Simulation summary

Compound, Space group, System, Method, Result
zinc-blende BN, -, "Mg_B-V_N, charge +1, spin 1/2, about C3v symmetry, nucleus: Mg with 3 N at 1.91 Å, part of the defect, 2.48 Å from the atom with the most spin", DD-PBE0 on HSE06 geometries, quadrupole coupling eQVzz/h of ²⁵Mg 4.74 MHz; net spin on the atom (in its Voronoi cell) 0.164 electrons
rock-salt MgO, -, "N_O-Na_Mg, charge 0, spin 1, about C2v symmetry, nucleus: Mg with 5 O at 2.02 to 2.12 Å and 1 N at 2.22 Å, 2.22 Å from the atom with the most spin, mean of 4 alike", r2SCAN on HSE06 geometries, quadrupole coupling eQVzz/h of ²⁵Mg 1.20 MHz; net spin on the atom (in its Voronoi cell) 0.004 electrons
cubic C, Fd-3m, "Mg_C-N_C, charge 0, spin 1/2, about Cs symmetry, nucleus: Mg with 1 N at 1.80 Å and 11 C at 1.84 to 2.57 Å, part of the defect, 1.87 Å from the atom with the most spin", hybrid DFT (HSE06), quadrupole coupling eQVzz/h of ²⁵Mg 23.0 MHz; field-gradient asymmetry η 0.82; net spin on the atom (in its Voronoi cell) 0.063 electrons; net s spin on the atom (in its PAW sphere) -0.004 electrons; net p spin on the atom (in its PAW sphere) 0.039 electrons; net d spin on the atom (in its PAW sphere) 0.019 electrons